crystal, space group, system, theory, electron work function [eV]
tetragonal tetratantalum hafnium pentacarbide, "I4/mmm, tetragonal", "(110) slab, 8.9 Å film", GAM, 3.31
tetragonal CoPt2Ni, "I4/mmm, tetragonal", "(100) slab, 7.5 Å film", PBEsol, 5.32
tetragonal V2MoAu, "P4/mmm, tetragonal", "(110) slab, 11.0 Å film", r2SCAN, 4.65
monoclinic HfTiSSe3, "Pm, monoclinic", "nanosheet, 1 layer", LDA, 5.64
orthorhombic Mg2Rh3Si, "Cmmm, orthorhombic", "(010) slab, 19.0 Å film", PBEsol, 4.51
Cr4Ru, -, "slab cut parallel to the (100) plane, about 10 Å thick ({210} on the underlying cubic axes), with W for the outermost Cr", r2SCAN, 4.29
MgYPt2, Fm-3m, "(110) surface, 9.4 Å film", PBEsol, 3.53
triclinic PdSeI2, "P-1, triclinic", "(010) slab, 12.7 Å film", r2SCAN, 5.70
tetragonal Rh8Cu, "I4/mmm, tetragonal", "(110) slab, 11.3 Å film", r2SCAN+D3(BJ), 5.09
tetragonal Hf3Si2, "P4/mbm, tetragonal", "(100) slab, 7.0 Å film", r2SCAN, 3.85
monoclinic Sr6GeN2, "C2/m, monoclinic", "(010) slab, 10.5 Å film", HSE06, 2.53
Cu3SbTe4, I-42m, "(100) surface, 9.0 Å film", r2SCAN, 5.07
rhombohedral CoNiSn4, "R-3m, rhombohedral", "(11-20) slab, 6.5 Å film", LDA, 4.65
tetragonal ScZr4Ru5, "P4/mmm, tetragonal", "(110) slab, 6.8 Å film", PBEsol, 4.43
tetragonal WRu3CoSi5, "P4mm, tetragonal", "(110) slab, 4.1 Å film", r2SCAN+rVV10, 4.91
monoclinic Sr3Au4Cu2, "C2/m, monoclinic", "(110) slab, 8.3 Å film", optB88-vdW, 3.34